Computed values

When S substituting for O (site 1 of 4) in Zn2SiO4-V in Imma (1 in 16) is calculated with HSE06 hybrid DFT, the substitutional energy is 4.38 eV.
We ran r²SCAN+rVV10 on Ag replacing Rh (Ag_Rh) in Nb2RhCo2 in P4/mbm (substitution level 1/6) and found that its substitutional energy is 1.13 eV.
When Sn replacing Bi (Sn_Bi) in Bi2Sb2SeTe5 in C2/m (substitution level 1/6) is calculated with DFT-LDA (remark: doubtful: it includes the strain energy of another functional's geometry), the substitutional energy is 0.17 eV.
We ran HSE06 hybrid DFT on Si replacing Al (Si_Al) (site 1 of 3) in Ag4Al3 in I4mm (substitution level 1/15) and found that its substitutional energy is 0.69 eV.
When Cd replacing Zr (Cd_Zr) in Co2ZrSi2 in I4/mmm (substitution level 1/5) is calculated with DFT-LDA (remark: doubtful: it includes the strain energy of another functional's geometry), the substitutional energy is 3.69 eV.
We ran PET-OMAD-S (machine-learned potential) on Cu replacing Ag (Cu_Ag) (next to 8 Ag and 4 Au) in AuAg2 in Fddd (substitution level 1/16) and found that its substitutional energy is 0.25 eV.
When P substituting for Te (site 2 of 3) in Ba2GaTe4 in P21/m (1 in 16) is calculated with GGA-PBEsol (remark: doubtful: the k-mesh, or the interpolation on it, may be too coarse), the substitutional energy is 1.78 eV.
When Zr replacing vanadium (Zr_V) in VSi2 (vanadium disilicide) in P3_212 (substitution level 1/9) is calculated with r2SCAN meta-GGA, the substitutional energy is 0.70 eV.
We ran r2SCAN meta-GGA on Zn replacing Al (Zn_Al) in Ti4Al3 in Cmmm (substitution level 1/12) and found that its substitutional energy is 0.30 eV.
When Ge replacing Cr (Ge_Cr) in Cr3Si (trichromium silicide) in Pm-3n (substitution level 1/24) is calculated with HSE06 hybrid DFT, the substitutional energy is 1.15 eV.
When Hg replacing Au (Hg_Au) in Au2Ag7Sn3 in Amm2 (substitution level 1/6) is calculated with PET-OMat-S (machine-learned potential), the substitutional energy is 0.19 eV.
We ran HSE06 hybrid DFT on Tl replacing Al (Tl_Al) (next to 6 Al and 6 Mn) in MnAl2 in Cmcm (substitution level 1/24) (remark: not the ground state; doubtful) and found that its substitutional energy is 1.28 eV.
When Ca replacing Sr (Ca_Sr) in SrPdSb in I4_1md (substitution level 1/10) is calculated with vdW-DF-cx (remark: doubtful: it includes the strain energy of another functional's geometry), the substitutional energy is 0.31 eV.
When O replacing S (O_S) in a sheet of SnS2 (tin disulfide) (substitution level 1/24) is calculated with SevenNet-0 (machine-learned potential), the substitutional energy is -1.40 eV.
When Bi replacing Te (Bi_Te) in Cu2CdSiS2Te2 in C2 (substitution level 1/8) is calculated with HSE06 hybrid DFT (remark: doubtful: it includes the strain energy of another functional's geometry), the substitutional energy is 1.83 eV.
When Cl replacing Te (Cl_Te) in Cu2ZnAlTe4 in I-42m (substitution level 1/16) is calculated with GGA-PBEsol, the substitutional energy is -0.69 eV.
When Mg substituting for Zn in Ru2ZnAl3 in P4/mmm (1 in 4) is calculated with SevenNet-0 (machine-learned potential), the substitutional energy is 0.22 eV.
We ran MS-PBEl on Ni replacing Rh (Ni_Rh) in Mg6Rh2Pt in P-3m1 (substitution level 1/8) (remark: doubtful: it includes the strain energy of another functional's geometry) and found that its substitutional energy is 1.08 eV.
We ran r2SCAN meta-GGA on P replacing Se (P_Se) in KCuSe in P6_3/mmc (substitution level 1/8) and found that its substitutional energy is 1.29 eV.
We ran PET-OMat-S (machine-learned potential) on a Fe substitutional (Fe_W) (12-fold site) in β-tungsten (substitution level 1/32) and found that its substitutional energy is 0.31 eV.
We ran r2SCAN meta-GGA on Zn replacing In (Zn_In) in Ag2In2Se3Te in C2 (substitution level 1/8) and found that its substitutional energy is 0.66 eV.
When Sn replacing Ge (Sn_Ge) in α-germanium telluride in R3m (substitution level 1/27) is calculated with r2SCAN meta-GGA, the substitutional energy is -0.35 eV.
When Li replacing Sn (Li_Sn) in IrSn2 in Fm-3m (substitution level 1/16) is calculated with HSE06 hybrid DFT, the substitutional energy is 0.38 eV.
We ran GGA-PBEsol on As replacing Si (As_Si) (site 1 of 5) in VCo2NiSi5 in P3m1 (substitution level 1/20) and found that its substitutional energy is 0.83 eV.